Task: estimate the hybrid DFT (HSE06) result for Ag2ZnSnS4 (I-42m).
Answer: total magnetic moment per atom 0.0 μB per atom

Task: estimate the a fit to the RPA's screening (on r²SCAN's bands) result for cubic Ga2MgS4 (Fd-3m, no. 227).
Answer: inverse range of the dielectric screening 1.28 Å⁻¹

Task: estimate the hybrid DFT (HSE06) result for monoclinic Ti8NiSr18O36 (C2/m, no. 12).
Answer: calculated energy gap 2.8 eV

Task: estimate the DFT (r2SCAN) result for tetragonal Cd2OS (I-42d, no. 122).
Answer: r2SCAN phonon thermal conductivity in the a direction at room temperature from Boltzmann transport theory 5.40 W/(m·K), lattice thermal conductivity along the b axis at room temperature (BTE, r2SCAN) 5.40 W/(m·K), κL,c(300 K) from DFT (r2SCAN) + phonon BTE 4.96 W/(m·K), phonon mean free path at 50% cumulative lattice thermal conductivity at room temperature (BTE, r2SCAN) 40.5 nm, direction-averaged phonon thermal conductivity of the isotopically pure crystal at room temperature from the Boltzmann transport equation with r2SCAN 5.36 W/(m·K) and four-phonon (4ph) share of scattering among the phonons responsible for heat transport at room temperature from the Peierls–Boltzmann equation in r2SCAN 19.4 %

Task: estimate the hybrid DFT (HSE06) result for hexagonal RhCuO2 (P6_3/mmc, no. 194) (temperature: 300).
Answer: BTE-predicted c-direction phonon thermal conductivity κph at room temperature in HSE06 114.18 W/(m·K)

Q: What does DFT (r2SCAN) give for the (001) surface plane of monoclinic CaB2C14 (Pm, no. 6)?
A: The surface formation energy is 0.1 J m⁻².

Task: estimate the DFT (r2SCAN) result for monoclinic AuPd8Ge2 (C2/m, no. 12).
Answer: volume 15 Å³ per atom

Q: What does r²SCAN+U give for PrVO4 (I41/a)?
A: The modulus of rigidity (G) is 55 GPa and the elastic modulus is 147 GPa.

Q: What does r²SCAN+U give for FeAlF5 (C2/m)?
A: The density ρ is 3.58 g cm⁻³ and the decomposition energy ΔEd (compound minus competing phases) is 15 meV/atom.

Task: estimate the r²SCAN+U result for orthorhombic TiMgCuO4 (Imma, no. 74).
Answer: ΔEf -2.5 eV per atom

Task: estimate the DFT (r2SCAN) result for rhombohedral Zr3NdF15 (R3m, no. 160).
Answer: density ρ 4.33 g cm⁻³ and decomposition energy ΔEd (compound minus competing phases) 12 meV/atom

Task: estimate the r²SCAN+DMFT at 600 K with a fixed double counting, paramagnetic, with an assumed rate for phonons result for trigonal Al3Co2Mn (P-3m1, no. 164) (double counting: fixed, bands: r2scan, kelvin: 600).
Answer: electrical resistivity at 600 K from dynamical mean-field theory 125 μΩ·cm